Simulation summary

crystal & symmetry & system & method & remark & isotropic component of the germanium-73 hyperfine tensor [MHz] & uniaxial part (A∥ − A_iso)/2 of the Ge-73 hyperfine tensor [MHz] \\
\hline
zinc blende Si0.5Ge0.5 & F-43m & complex formed by a phosphorus-on-silicon substitution and the hydrogen interstitial, an ordered alloy, charge +1, spin 1/2, about C3v symmetry, nucleus: Ge with 1 H at 1.85 Å and 3 Si at 2.36 Å, with the most spin & PBEsol on HSE06 geometries & this charge is never the stable one; the isotropic part lacks core polarization & -19.4 & -16.3 \\